Simulation summary

Task: estimate the r²SCAN result for an O atom (bonded to 1 Ga and 2 Zn; 3.55 Å from the defect) at an O vacancy (charge 0; the missing O was bonded to 1 In and 2 Ga; nearest metals Ga at 1.2 Å, In at 1.9 Å, Ga at 2.1 Å, Ga at 3.3 Å and Zn at 3.4 Å) in amorphous In-Ga-Zn-O (In:Ga:Zn = 2:1:2) (remark: not checked against measurements; a learned potential made the glass; it may ionize in a larger cell; with the core hole its sign may differ).
Answer: O 1s XPS binding energy shift (initial-state approximation) referenced to the mean of all O sites in the defect-free film -0.16 eV and O 1s binding energy shift in the initial-state approximation, relative to the same atom without the defect 0.03 eV

Q: What does r²SCAN give for an O atom (bonded to 1 In and 2 Ga; 3.51 Å from the defect) at an O vacancy (charge 0; the missing O was bonded to 1 In and 2 Ga; nearest metals Ga at 1.6 Å, Ga at 1.6 Å, In at 2.1 Å, Zn at 3.2 Å and In at 3.2 Å) in amorphous In-Ga-Zn-O (In:Ga:Zn = 2:1:1) (remark: not checked against measurements; a learned potential made the glass; with the core hole its sign may differ)?
A: The O 1s XPS binding energy shift (initial-state approximation) referenced to the mean of all O sites in the defect-free film is 0.15 eV and the O 1s binding energy shift in the initial-state approximation, relative to the same atom without the defect is 0.01 eV.

Q: What does r²SCAN give for an O atom (bonded to 3 In; 3.03 Å from the defect) at an O vacancy holding one H (charge -1; as H on metal; the missing O was bonded to 3 In and 1 Ga; nearest metals In at 2.1 Å, In at 2.3 Å, Ga at 2.4 Å, In at 2.6 Å and Ga at 3.7 Å) in amorphous InGaZnO4 (remark: not checked against measurements; a learned potential made the glass; metals trap two of the electrons, and in HSE06 such forms are almost never as stable as charge +1; without the cell's charged background, about 0.2 eV higher per unit of positive charge; with the core hole its sign may differ)?
A: The O 1s XPS binding energy shift (initial-state approximation) referenced to the mean of all O sites in the defect-free film is -0.60 eV and the O 1s binding energy shift in the initial-state approximation, relative to the same atom without the defect is -0.04 eV.

Q: What does r²SCAN give for an O atom (bonded to 2 Ga and 1 Zn; 3.52 Å from the defect) at interstitial H (charge -1; as a hydroxyl; nearest metals Zn at 2.5 Å, Ga at 2.5 Å, In at 2.7 Å, Ga at 2.8 Å and Ga at 2.8 Å) in amorphous In-Ga-Zn-O (In:Ga:Zn = 2:2:1) (remark: not checked against measurements; a learned potential made the glass; metals trap two of the electrons, and in HSE06 such forms are almost never as stable as charge +1; without the cell's charged background, about 0.2 eV higher per unit of positive charge; with the core hole its sign may differ)?
A: The O 1s XPS binding energy shift (initial-state approximation) referenced to the mean of all O sites in the defect-free film is -0.01 eV and the O 1s binding energy shift in the initial-state approximation, relative to the same atom without the defect is -0.18 eV.